Calculated properties

crystal	space group	system	method	r_min(Si–P), charge state q = +3 [Å]	r_min(Si–P), charge state q = 0 [Å]	r_min(Si–P), charge state q = -1 [Å]	r_min(Si–P), charge state q = -2 [Å]
InAlP2	P-4m2	interstitial Si	DD-RSH-CAM	2.30	2.26	2.25	2.25